[GGA-PBEsol] FeCoNi (Imm2), (010) surface, 8.8 Å film: work function = 4.8 eV
[PBEsol+D3(BJ)] Zn₃CaO₄(010) surface (Amm2), slab thickness = 7.8 Å (remark: doubtful: the cell's symmetry or starting geometry may have kept it from a lower structure): work function = 5.3 eV
[r²SCAN] Ti(001) surface (Fm3̄m), slab thickness = 14.2 Å: work function = 4.0 eV [observed: Ti (P63/mmc): work function 4.33 eV (clean surface in vacuum)]
[rev-vdW-DF2] Nb₂As₃P(010) surface (Cm), slab thickness = 10.0 Å: work function = 4.6 eV